DFT results

r²SCAN with a full core hole run on amorphous Ga-Zn mixed oxide with a molar Ga-to-Zn ratio of 2:1, O atom (neighbours Ga at 1.87 Å (which has 4 O), Ga at 1.89 Å (4 O), Ga at 2.15 Å (5 O)), quenched structure 5, no defects, broadening of 1 eV, energy axis shifted so the ZnO peak matches experiment (remark: such values missed their lab check; a learned potential made the glass) finished: O K-edge onset energy (σ = 0.25 Mb) = 532.66 eV, E_centroid (O K-edge XAS, 528–548 eV) = 538.48 eV, photon energy of the 1st of 2 absorption maxima at the oxygen K edge = 534.5 eV, O K-edge XAS peak position (peak 2 of 2) = 538.0 eV